First-principles data

Compound	Symmetry	Theory	Density of states within about 0.2 eV of the Fermi level [states/eV per atom]	Shear modulus (Hill average) [GPa]	Young's modulus (Hill average) [GPa]	Elastic constant C11 [GPa]	Elastic constant C12 [GPa]	Elastic constant C13 [GPa]
VCuZn6	P4/mmm	DFT (PBEsol)	0.450	47.13	125.4	198.0	61.97	112.0